Simulation summary

DFT-PBE run on WOs (Pmma), no spin finished: density = 20.38 g/cm^3, atomisation energy per atom = 8.31 eV atom⁻¹, DOS at the Fermi level = 1.06 per eV per atom